[r2SCAN+U] Ni5Mg3O8 in R-3m, rhombohedral: nearest neighbours (Mg–O) = 2.09 Å, nearest neighbours (Ni–O) = 2.10 Å
[r²SCAN] AlZrCo2 in Fm-3m, cubic: nearest neighbours (Co–Al) = 2.63 Å, nearest neighbours (Co–Zr) = 2.63 Å
[r2SCAN+rVV10] SrBa3S4 in P4/mmm, tetragonal: nearest neighbours (Sr–S) = 3.05 Å, nearest neighbours (Ba–S) = 3.10 Å
[r²SCAN] AlV8 in I4/mmm, tetragonal: nearest neighbours (V–V) = 2.51 Å, nearest neighbours (V–Al) = 2.66 Å
[r2SCAN+rVV10] Fr3As2Br9 in P-3m1, trigonal: nearest neighbours (As–Br) = 2.51 Å, nearest neighbours (Fr–Br) = 3.79 Å
[r²SCAN] IrCoY in Imma, orthorhombic: nearest neighbours (Co–Co) = 2.50 Å, nearest neighbours (Co–Ir) = 2.60 Å, nearest neighbours (Y–Co) = 2.95 Å
[r²SCAN] palladium diantimonide in Pnnm, orthorhombic: nearest neighbours (Pd–Sb) = 2.66 Å
[r²SCAN] Cu2Al6O17B4 in Cm, monoclinic: nearest neighbours (B–O) = 1.36 Å, nearest neighbours (Al–O) = 1.79 Å, nearest neighbours (Cu–O) = 1.86 Å